Calculated properties

## Al4P2BiSb [#25], +2.4% uniaxial strain along [010]
DFT (PBEsol) results
remark: without LO-TO splitting
highest zone-center phonon frequency: 376 cm-1

## CrPO5 [#85]
MACE-MPA-0 (machine-learned potential) results
remark: doubtful: it relaxed to a cell whose proportions differ from the given one's by over 8%; without LO-TO splitting
highest zone-center phonon frequency: 974 cm-1

## HInO2 [#31]
r2SCAN meta-GGA results
remark: without LO-TO splitting
highest zone-center phonon frequency: 2665 cm-1

## EuSn3 [Pm-3m]
SevenNet-l3i5 (machine-learned potential) results
remark: not the ground state; without LO-TO splitting
highest zone-center phonon frequency: 113 cm-1

## MgZn5Se3Te3 [P3m1], +2.25% shear strain between [11-20] and [0001]
CHGNet 0.3.0 (machine-learned potential) results
remark: without LO-TO splitting
highest zone-center phonon frequency: 251 cm-1

## PtZrS2Se2, atomically thin sheet, +0.75% biaxial strain in its plane
DFT (PBEsol) results
remark: without LO-TO splitting
highest zone-center phonon frequency: 374 cm-1

## PbO (plumbous oxide) [#129], on the lattice of SnO
DFT-LDA results
remark: without LO-TO splitting
highest zone-center phonon frequency: 501 cm-1

## FeMnO3 [R-3]
PET-OMat-S (machine-learned potential) results
remark: without LO-TO splitting
highest zone-center phonon frequency: 568 cm-1